Computed values

HSE03 gives the (010) surface of Ge2STe (Cm) (9.9 Å film) (remark: doubtful: the cells may differ in a second way, such as a distortion that only some of them made, so their differences needn't come from the stated change) a computed VBM–CBM gap of 0.85 eV.